Compound & Symmetry & Case & Theory & Remark & Result \\
\hline
Al3 As1 Ga1 N3 & P3m1 & -2.4% (0001) biaxial strain & N12 & - & lowest zone-centre optic mode frequency (negative when imaginary) 48.28 cm⁻¹ \\
Ge1 N4 Sc2 Zn1 & I$\bar{4}$ & - & DFT-r2SCAN & without LO-TO splitting & highest optical phonon frequency at Γ 700 cm⁻¹ \\
Ca1 Lu1 S2 & P4/mmm & - & WC & - & volume 20.2 Å³/atom \\
HgGa2Se2Te2 & C2 & - & DFT-PBEsol & without LO-TO splitting & highest optical phonon frequency at Γ 234 cm⁻¹ \\
Cd1 S4 Te1 Zn4 & R3m & - & PBEsol0 & - & computed bandgap 1.67 eV \\
Ag6 As1 P1 S8 & Pm & - & DFT-PBEsol & - & volume 21.2 Å³/atom \\
Ga2AlAs3 & Cmc21 & - & DFT-r2SCAN & - & hole conductivity effective mass (directional harmonic mean) 0.207 m_0; ω$_{max}$(Γ) of the simulation cell 371.6 cm⁻¹ \\
MoP2 & C2/m & - & DFT-PBEsol & - & enthalpy of formation -0.62 eV per atom \\
Li5 O1 P1 & P4/mmm & - & DFT-r2SCAN & - & mean electronic dielectric constant ε$_{∞}$ 4.815; long-wavelength index of refraction (isotropic average) 2.194 \\
Ti6C & Cmmm & on the lattice of Ti6O & DFT-r2SCAN & - & density of states within about 0.2 eV of the Fermi energy 0.735 states/eV per atom \\
half-Heusler YNiBi & - & - & DFT-PBEsol & - & G$_{VRH}$ 55.16 GPa; Young's modulus (Voigt–Reuss–Hill average) 137.5 GPa; C$_{11}$ 184.8 GPa; C$_{12}$ 43.19 GPa; C$_{44}$ 46.63 GPa \\
Pb4Hg2Se2TeS3 & C2 & - & DFT-r2SCAN & without LO-TO splitting & highest optical phonon frequency at Γ 252 cm⁻¹ \\
4H-tin(IV) sulfide & - & at p = 3 GPa & rev-vdW-DF2 & - & volume 21.4 Å³/atom \\
ordered Cd$_{0.6}$Hg$_{0.4}$S & R3m & - & PET-MAD-S 1.6 (machine-learned potential) & - & mean phonon thermal conductivity κ$_{ph}$ at a temperature of 300 K 1.273 W m⁻¹ K⁻¹; in-plane (⊥ c) lattice thermal conductivity at 300 K 1.571 W m⁻¹ K⁻¹; lattice contribution to the c-axis thermal conductivity at 300 K 0.678 W m⁻¹ K⁻¹; orientation-averaged phonon thermal conductivity at 300 K for isotopically pure material 1.291 W m⁻¹ K⁻¹ \\
Ca$_{2}$CuO$_{3}$ (dicalcium cuprate) & Immm & lattice parameters set to Sr$_{2}$CuO$_{3}$ values & DFT (LDA) & - & density of states within about 0.2 eV of the Fermi energy 0.124 states/eV per atom \\
I6 In1 Na2 Y1 & R3 & - & DFT-r2SCAN & - & enthalpy of formation -1.48 eV per atom \\
CdHg2Zn2Te5 & R3m & on the lattice of MgHg2Zn2Te5 & DFT-HSE06 & - & computed lowest direct bandgap 0.903 eV \\
Ca2Al2O5 & Ima2 & - & DFT-PBEsol & - & volume 11.2 Å³/atom \\
Hf1 Mg1 O6 Sc2 & R3 & - & DFT-HSE06 & - & enthalpy of formation -3.48 eV per atom \\
Al1 B1 Ga2 P4 & Amm2 & -3% [010] uniaxial strain & DFT-r2SCAN & - & distance from gallium to the furthest atom in its first coordination sphere 2.376 Å; mean transverse normal strain 0.695 % \\
Si1 W1 & P4/nmm & -1% [100] uniaxial strain & PET-OMAD-S (machine-learned potential) & without LO-TO splitting & highest optical phonon frequency at Γ 374 cm⁻¹ \\
Cl2 I1 Na1 & C2/c & - & DFT-HSE06 & - & computed bandgap 2.78 eV \\
Cs2 Cu2 S1 Se1 & Amm2 & - & r²SCAN+D3(BJ)-ATM & - & enthalpy of formation -0.88 eV per atom \\
ordered In$_{0.2}$Al$_{0.8}$Sb & I$\bar{4}$ & - & DFT-HSE06 & - & lowest zone-centre optic mode frequency (negative when imaginary) 69.82 cm⁻¹ \\
InGa2Al2N5 & Imm2 & - & DFT-r2SCAN & - & volume 11.7 Å³/atom \\
Ge2Sn2S3Te & Amm2 & - & r²SCAN+rVV10 & without LO-TO splitting & highest optical phonon frequency at Γ 298 cm⁻¹ \\
RbFeSe2 & C2/c & - & DFT-HSE06 & - & net magnetic moment μ 0.00 μ_B/atom \\
Al1 Ga1 In2 Sb4 & Amm2 & - & DFT-PBEsol & - & enthalpy of formation -0.08 eV per atom \\
S3 Se2 Te1 Zr3 & P3m1 & - & HSE06+D3(BJ) & - & computed bandgap 0.00 eV \\
Br4 Ca1 Cl2 Li2 Mg1 & P1 & +1% [010] uniaxial strain & MGGAC & - & computed lowest direct bandgap 6.276 eV \\
Cs4 I1 P1 & R$\bar{3}$m & - & DFT-r2SCAN & without LO-TO splitting & highest optical phonon frequency at Γ 177 cm⁻¹ \\
ordered CdSe$_{0.6}$Te$_{0.4}$ & R3m & -1.5% [0001] uniaxial strain & bond-order (force field) & - & lowest zone-centre optic mode frequency (negative when imaginary) 31.70 cm⁻¹ \\